{"compound": "spinel cadmium indium oxide", "space_group": "#227", "system": "neutral O vacancy (V_O), 28 atoms per supercell, pure elements as reference", "method": "DFT-r2SCAN", "remark": "doubtful: it includes the strain energy of another functional's geometry", "formation energy E_f [eV]": 4.17}
{"compound": "LaRhGe3", "space_group": "#107", "system": "(100) slab, t_film = 6.6 Å", "method": "WC", "electronic DOS in a window of about ±0.2 eV centered on the Fermi energy [states/eV per atom]": 0.369}
{"compound": "InGa2Al2N5", "space_group": "Cm", "system": "neutral In-on-Al antisite (site 2 of 2), 30-atom cell, from the pure elements", "method": "DFT (LDA)", "remark": "doubtful: it includes the strain energy of another functional's geometry", "formation energy E_f [eV]": 2.88}
{"compound": "Ti3Nb3Bi2", "space_group": "#155", "system": "(10-10) slab, t_film = 6.5 Å", "method": "DFT-r2SCAN", "remark": "doubtful: it includes the strain energy of another functional's geometry", "surface energy γ [J/m²]": 1.57}
{"compound": "Sn2GeSe6", "space_group": "#12", "system": "ultrathin sheet, 2-layer", "method": "DFT (LDA)", "electron affinity (EA) [eV]": 5.60}
{"compound": "HfSnO4", "space_group": "#13", "method": "DFT-PBE", "mass density [g/cc]": 6.989, "average nearest-neighbor distance ⟨dNN⟩ [Å]": 2.069, "lattice parameter along the a axis [Å]": 5.689, "b [Å]": 5.687, "lattice parameter c [Å]": 6.039, "cell angle beta (conventional cell) [°]": 118.5}
{"compound": "SrMgSe2", "space_group": "#166", "system": "neutral Mg self-interstitial (Mg_i), -1.5% biaxial strain in the (0001) plane (cubic {111}), 28-atom supercell, referenced to the pure elements", "method": "DFT-PBEsol", "remark": "doubtful", "formation energy E_f [eV]": 3.17}
{"compound": "Ge4STe2Se", "space_group": "#6", "method": "DFT (LDA)", "atomic volume [Å3/atom]": 23.5}